| compound | space group | case | functional | remark | defect formation energy [eV] |
|---|---|---|---|---|---|
| monoclinic Zr2TiN2 | C2/m | neutral titanium antisite on the zirconium site (4-fold site), 30-atom host supercell, chemical potentials taken from the elemental phases | HSE | doubtful: it includes the strain energy of another functional's geometry | 0.38 |
| Mo2Se3Te | - | neutral selenium antisite on the tellurium site in a sheet, 36-atom host supercell, chemical potentials taken from the elemental phases | GGA-PBEsol | - | -0.74 |